Simulation summary

| Crystal | Symmetry | Method | Bulk modulus [GPa] |
|---|---|---|---|
| RbNaCaLu4O8 | P2/c, no. 13 | r2SCAN meta-GGA | 74 |
| CsTi9N12 | C2/m, no. 12 | r2SCAN+rVV10 | 103 |
| Mg5Zn14AlO(OH)20F19 | P1 | r2SCAN meta-GGA | 107 |
| Hf2Nb2C3As2 | R-3m, no. 166 | r2SCAN meta-GGA | 197 |
| La2AlVO6 | C2/m, no. 12 | r2SCAN+U | 191 |
| TlDyS2 | R-3m | r2SCAN+rVV10 | 54 |
| Tb2FeSi2 | C2/m, no. 12 | r2SCAN meta-GGA | 92 |
| Ac2PtSn6 | Cmmm, no. 65 | r2SCAN meta-GGA | 60 |
| Er3Ni13B2 | P6/mmm | r2SCAN meta-GGA | 176 |
| Mg2Be6Te3Se5 | P1, no. 1 | r2SCAN+rVV10 | 64 |
| FeAlO3 | R-3 | r2SCAN+U | 233 |
| ZnBe3Se4 | Pmm2, no. 25 | r2SCAN+rVV10 | 78 |